Computed values

We ran PET-OMat-S (machine-learned potential) on Ga3AlP2SbAs (Cm) (m/n superlattice, m = 1, n = 1) and found that its atomic volume is 23.7 A^3/atom.
We ran vdW-DF-cx on Cd3SSeTe (Cm) (remark: doubtful) and found that its hole conductivity effective mass (directional harmonic mean) is 0.168 m₀.
We ran PBEsol on CoPtAl2 (P2_1) and found that its lattice parameter a is 4.713 Å, its b-axis lattice constant is 4.749 Å, its c-axis lattice parameter is 4.724 Å, its theoretical density is 9.675 g cm⁻³, its average nearest-neighbor distance is 2.431 Å and its β (conventional cell) is 90.51 °.
We ran r2SCAN+rVV10 on a sheet of BP (two layers, turned 180°, B over a hollow) and found that its conduction band minimum below the vacuum level is 4.24 eV.
When Cs2SnPbCl6 (P4/mmm) (m/n superlattice, m = 2, n = 2) is calculated with PBEsol, the hole conductivity effective mass (directional harmonic mean) is 0.116 m₀.
When Cs2PdC2 (P-3m1) is calculated with HSE06@PBE, the calculated energy gap is 2.74 eV.
When a sheet of MoTe2 (parallel-stacked bilayer, Te on top of Te) is calculated with HSEsol, the ionization potential (IP) is 5.28 eV.
When SrBaHfSnO6 (P4/mmm) (2 + 2 superlattice) is calculated with LDA, the CBM effective mass is 0.36 m₀.